* Tl2CdThSe4 (space group P2/m): r²SCAN calculated bandgap energy 1.36 eV
* CuPO₂F₂ (space group Cmcm): an optimally tuned hybrid with spin-orbit coupling calculated bandgap energy 5.68 eV
* chalcopyrite AlCuSe₂: DD-r2SCANH with spin-orbit coupling calculated bandgap energy 2.48 eV; vs expt.: band gap = 2.7 eV (chalcopyrite, direct)
* PdTeS (space group Pca2₁): HSE calculated bandgap energy 0.90 eV